Computed values

Crystal	Space group	System	Theory	CRTA Seebeck coefficient α at an n-type carrier density of 10²⁰ cm⁻³ and 300 K [μV/K]	Seebeck coefficient at 300 K and a hole concentration of 10²⁰ cm⁻³ in the constant relaxation time approximation [μV/K]
Ir4Ge3Sb6Te3	R-3	temperature: 300, doping: 20	a constant relaxation time in r2SCAN with spin-orbit coupling	-80	26